Cohesive energy: theory against experiment

### Be (P63/mmc)
| source | value | notes |
|---|---|---|
| r²SCAN | 3.8 eV/atom | calculated |
| r2SCAN+rVV10 | 3.89 eV/atom | calculated |
| expt. | 3.38 eV per atom | sublimation energy |

### α-SnSe (Pnma)
| source | value | notes |
|---|---|---|
| diffusion Monte Carlo, on the r2SCAN+rVV10 structure | 3.44 eV/atom | calculated |
| r2SCAN+rVV10 | 3.56 eV/atom | calculated |
| PBE | 3.33 eV/atom | calculated |
| r²SCAN | 3.34 eV/atom | calculated |
| RPA, on the r2SCAN+rVV10 structure | 3.33 eV/atom | calculated |
| expt. | 619 kJ/mol, or 3.21 eV per atom | heats of formation |

### BeF2 (Fd-3m)
| source | value | notes |
|---|---|---|
| r²SCAN | 5.33 eV/atom | calculated |
| r2SCAN+rVV10 | 5.37 eV/atom | calculated |
| expt. | 359.4 kcal/mol, or 5.195 eV per atom | β-cristobalite |

### 1T-TiS2
| source | value | notes |
|---|---|---|
| RPA, on the r2SCAN+rVV10 structure | 4.76 eV/atom | calculated |
| r²SCAN | 5.01 eV/atom | calculated |
| r2SCAN+rVV10 | 5.2 eV/atom | calculated |
| expt. | 4.94 eV per atom | heats of formation |
| expt. | 326.2 kcal/mol, or 4.715 eV per atom | CdI2 type |

### rhombohedral TiF3 (R-3c)
| source | value | notes |
|---|---|---|
| r2SCAN+rVV10 | 5.56 eV/atom | calculated |
| r²SCAN | 5.48 eV/atom | calculated |
| expt. | 5.36 eV per atom | heats of formation |

### Th3P4-type Ce3S4
| source | value | notes |
|---|---|---|
| r²SCAN | 5.79 eV/atom | calculated |
| PBE | 5.66 eV/atom | calculated |
| expt. | 987.7 kcal/mol, or 6.1187 eV per atom | - |

### SbCl3 (Pnma)
| source | value | notes |
|---|---|---|
| r2SCAN+rVV10 | 2.78 eV/atom | calculated |
| expt. | 2.61 eV per atom | heats of formation |

### CoF3 (R-3c)
| source | value | notes |
|---|---|---|
| r2SCAN+rVV10 | 4.09 eV/atom | calculated |
| r²SCAN | 4 eV/atom | calculated |
| expt. | 3.77 eV per atom | heats of formation |

### α-TeO2 (P41212)
| source | value | notes |
|---|---|---|
| AFQMC on cohesion (with the RPA's size correction) | 3.66 eV/atom | calculated |
| r²SCAN | 3.71 eV/atom | calculated |
| PBE | 3.86 eV/atom | calculated |
| r2SCAN+rVV10 | 3.85 eV/atom | calculated |
| the RPA on formation and cohesion (on r2SCAN's orbitals) | 3.46 eV/atom | calculated |
| expt. | 241.8 kcal/mol, or 3.495 eV per atom | - |
| expt. | 3.57 eV per atom | heats of formation |

### massicot (PbO)
| source | value | notes |
|---|---|---|
| r²SCAN | 4.07 eV/atom | calculated |
| r2SCAN+rVV10 | 4.24 eV/atom | calculated |
| expt. | 3.4134 eV per atom | yellow, 0 K |

### NaCl-type SrSe
| source | value | notes |
|---|---|---|
| r2SCAN+rVV10 | 4.71 eV/atom | calculated |
| PBE | 4.19 eV/atom | calculated |
| AFQMC on cohesion (with the RPA's size correction) | 4.515 eV/atom | calculated |
| r²SCAN | 4.54 eV/atom | calculated |
| diffusion Monte Carlo on cohesion (with LDA's fixed nodes) | 4.53 eV/atom | calculated |
| expt. | 776 kJ/mol, or 4.02 eV per atom | heats of formation |
| expt. | 191 kcal/mol, or 4.14 eV per atom | 298 K |

### rock-salt CoO
| source | value | notes |
|---|---|---|
| r²SCAN | 4.86 eV/atom | calculated |
| r2SCAN+rVV10 | 5.03 eV/atom | calculated |
| expt. | 911.8 kJ/mol, or 4.725 eV per atom | 298.15 K, atomisation enthalpy at 298 K |